{"formula": "tetragonal Nb2TaHfGe2", "sg": "I4mm", "xc": "r2SCAN meta-GGA", "calculated band gap [eV]": 0.00}
{"formula": "cubic MoLiCs2F6", "sg": "Fm-3m", "xc": "HSE06 hybrid DFT", "calculated band gap [eV]": 4.47}
{"formula": "rhombohedral PdZr2N", "sg": "R3m", "case": "on the lattice of Ti2PdN", "xc": "r2SCAN meta-GGA", "calculated band gap [eV]": 0.00}
{"formula": "rhombohedral AlB3As4", "sg": "R3m", "case": "at 5 GPa", "xc": "HSE06 hybrid DFT", "calculated band gap [eV]": 0.56}
{"formula": "ScSbO4", "sg": "Cmmm", "case": "+0.8% uniaxial strain along [010]", "xc": "RS-DDH", "calculated band gap [eV]": 3.88}
{"formula": "chalcopyrite GaCuSe2", "xc": "HISS", "calculated band gap [eV]": 1.82, "observed": "band gap = 1.72 eV (chalcopyrite)"}
{"formula": "tetragonal Fe2Pb2OS2F2", "sg": "I4/mmm", "case": "at 4 GPa", "xc": "HISS", "remark": "doubtful", "calculated band gap [eV]": 2.23}
{"formula": "trigonal AlInPAs", "sg": "P3m1", "xc": "HLE17", "calculated band gap [eV]": 1.56}